Simulation summary

formula	symmetry	system	theory	remark	result	measured
trigonal Sc₄C₂F₃	P3̄m1	-	rVV10	-	elastic stiffness coefficient c33 70.53 GPa; elastic stiffness coefficient c44 20.35 GPa; ν_VRH 0.246	-
Pb3Zr2TiO9	Amm2	neutral Pb vacancy (site 2 of 2), 30-atom cell, from the pure elements	DFT-PBEsol	-	defect formation energy 4.46 eV	-
ScBiSb₂Se₆	-	neutral Sb vacancy defect (6-fold site) in a sheet, 20-atom cell, from the pure elements	r2SCAN+rVV10	doubtful: it includes the strain energy of another functional's geometry	defect formation energy 2.57 eV	-
monoclinic Zn₂Si₂As₃Sb	C2	-	DSH	-	calculated largest Eg near the Fermi energy 1.318 eV; calculated energy gap between occupied and unoccupied states 1.318 eV	-
orthorhombic Mg₂Pt₅Sb	Pbam	-	DFT (r2SCAN)	-	a-axis length 5.671 angstrom; unit-cell edge length b 11.12 angstrom; c 4.044 angstrom	-
cubic RhPdCuAl	F4̄3m	neutral antisite Cu on the Al sublattice, 32-atom cell	N12	-	electronic DOS in a window of about ±0.4 eV centered on the Fermi energy 0.502 states/eV per atom	-
tetragonal Ca₂Ru₄B₂Sn₃Si	I4mm	-	BEEF-vdW	-	electronic DOS in a window of about ±0.4 eV centered on the Fermi energy 0.354 states/eV per atom	-
tetragonal Sc₂Pt₄AlSi₃	P4̄m2	neutral antisite Si on the Sc sublattice, 40-atom cell	hybrid DFT (HSE06)	-	electronic DOS in a window of about ±0.4 eV centered on the Fermi energy 0.355 states/eV per atom	-
M-yttrium tantalate	-	Fe-for-Ta substitution, 1 in 4	DFT-PBEsol	-	cell spin magnetic moment 3 μB; max. atomic spin moment ms 2.061 μB	-
triclinic In₃Ga₄AsSb₆	P1	neutral Sb vacancy defect (site 2 of 6), 28-atom cell, from the pure elements	N12	-	defect formation energy 2.16 eV	-
orthorhombic Hf₂V₂C₃N	Pmmm	neutral interstitial H, 32-atom cell	DFT (r2SCAN)	-	electronic DOS in a window of about ±0.4 eV centered on the Fermi energy 0.468 states/eV per atom	-
chalcopyrite copper aluminum diselenide	-	Pd-for-Al substitution, 1 in 10	r2SCAN+D3(BJ)-ATM	doubtful: the moment doesn't fit the electron count, so bands are partly filled on this k-mesh	cell spin magnetic moment 1.254 μB; max. atomic spin moment ms 0.447 μB	-
trigonal GaAl₂P₃	P3m1	neutral P vacancy defect (next to 4 Al), 24-atom cell, from the pure elements	DFT-PBEsol	-	defect formation energy 3.89 eV	-
tetragonal PdAuAl₄	P4/mmm	(101) surface plane, 13.7 Å film	optB88-vdW	-	work function 4.51 eV	-
orthorhombic RbKPtTe₂	Imm2	neutral Rb vacancy defect, 40-atom cell, from the pure elements	DFT (r2SCAN)	-	defect formation energy 2.45 eV	-
rhombohedral La₃Pd₂Ag	R3̄c	-	vdW-DF2	-	calculated E_gap 0.00 eV	-
tetragonal TbIrSi₃	I4mm	(100) surface plane, 8.3 Å film	DFT-PBEsol	-	E_surf 1.47 J/m2	-
rhombohedral V₃RuTe₆	R3̄	-	DFT (r2SCAN)	not the ground state	electronic DOS in a window of about ±0.4 eV centered on the Fermi energy 0.777 states/eV per atom; spin polarization near the Fermi level 64.76 %; maximum zone-centre vibrational frequency of the computational cell 208.3 1/cm; max. atomic spin moment ms 2.218 μB	-
CaF2-type nickel disilicide	-	Re-for-Si substitution, 1 in 32	DFT (r2SCAN)	-	a-axis length 5.388 angstrom; mean distance between the dopant and its 4 nearest neighbours 2.533 angstrom; atomic volume change ΔΩ/Ω0 0.442 %	-
YGaI4	C2/m	sheet, 1 layer	DFT (LDA)	-	cleavage energy 0.18 J/m2	-
monoclinic alumina	P2₁/c	(001) surface plane, 7.5 Å film	MACE-MPA-0 (machine-learned potential)	-	E_surf 1.06 J/m2	Al2O3 (phase not stated): mean surface energy 0.905 J/m² (face)
cubic TiFeCuAl	F4̄3m	neutral antisite Cu on the Ti sublattice, 32-atom cell	DFT (r2SCAN)	-	electronic DOS in a window of about ±0.4 eV centered on the Fermi energy 0.501 states/eV per atom; spin polarization near the Fermi level -1.50 %; cell spin magnetic moment 11.46 μB; max. atomic spin moment ms 2.086 μB	-
orthorhombic TbZn₃	Pnma	-	SevenNet-l3i5 (machine-learned potential)	-	formation enthalpy -0.37 eV/atom	-
Ga5Al7	C2/m	(100) surface, 19.7 Å film	hybrid DFT (HSE06)	doubtful	electronic DOS in a window of about ±0.2 eV centered on the Fermi energy 0.337 states/eV per atom	-
rhombohedral Cd₄La₃GdPd₈	R3̄m	-	MACE-MPA-0 (machine-learned potential)	-	V/N 22.3 Å³/atom	-
cubic LaInF₆	Fm3̄m	S-for-F substitution, 1 in 24	DFT-PBEsol	-	ΔE_sub 5.08 eV	-
hexagonal IrRh₃Cu₃	P6₃/m	(0001) surface plane, 6.5 Å film	optB88-vdW	-	work function 5.32 eV	-
SbNSe	P21/c	-	TASK	doubtful	electron effective mass m* 0.66 m_0	-
tetragonal MgSc₂Zn	P4/mmm	(110) surface plane, 4.7 Å film	DFT (r2SCAN)	-	electronic DOS in a window of about ±0.2 eV centered on the Fermi energy 1.062 states/eV per atom	-
Ta2WSe4Te2	P3m1	neutral Te vacancy (site 2 of 2), 36-atom cell, from the pure elements	r2SCAN+rVV10	doubtful: the cells may differ in a second way, such as a distortion that only some of them made, so their differences needn't come from the stated change	defect formation energy 2.39 eV	-
BeZnS2	Cm	-	hybrid DFT (HSE06)	-	electron effective mass m* 0.39 m_0	-
hexagonal Fe₃As	P6₃/mmc	-	HSE03	-	electronic DOS in a window of about ±0.2 eV centered on the Fermi energy 0.333 states/eV per atom; spin polarization near the Fermi level -30.48 %; max. atomic spin moment ms 3.013 μB	-